Simulation summary

formula  case  functional  remark  most stable charge state for E_F at the valence band maximum of orthorhombic Hf₀.₅Zr₀.₅O₂ [e]  lowest-energy charge state with the Fermi level at the conduction-band minimum of orthorhombic Hf₀.₅Zr₀.₅O₂ [e]
O vacancy with added Cl near the interface of orthorhombic Hf0.5Zr0.5O2(100) on amorphous SiO2  0.7 Å from interface 1, on the orthorhombic Hf₀.₅Zr₀.₅O₂ side  HSE06  one site in one model; shallow levels aren't counted  1  -1